La2Si2Te in R-3m, rhombohedral was studied in HSE06, where its B0 equals 68 GPa.

RuFe2Nb9 in C2/m, monoclinic was studied in PBEsol, where its B0 equals 210 GPa.